Computed values

formula, symmetry, lab value, functional, remark, enthalpy of formation [eV atom⁻¹]
Be2SnSiAs4, "I-4, #82", -, r2SCAN+rVV10, -, -0.26
ordered ZnS0.4Te0.6, "I-4m2, #119", -, PBEsol+D3(BJ), -, -0.49
Ru2GeSi, Fm-3m, -, LDA, -, -0.46
Y3Sc3RhSi2, P-62m, -, WC, -, -0.71
KHSe, R3m, KHSe (R-3m): formation enthalpy -35.9 kcal/mol (298 K), HSE06, -, -0.77
HfTa2N, "P4/nmm, #129", -, HSE06, -, -0.87
ScTiN2, "R-3m, #166", -, LDA, -, -2.57
BaZn3Si, R3m, -, r2SCAN, -, -0.07
Ba2YAu5S6, "C2/m, #12", -, optB88-vdW, doubtful: it includes the strain energy of another functional's geometry, -1.04
Cu6SnGe, P-6m2, -, r2SCAN-L, -, 0.06
LaIrNi, Imma, -, PBEsol, -, -0.55
MgBeZn2S4, "P3m1, #156", -, r2SCAN+D3(BJ), -, -1.21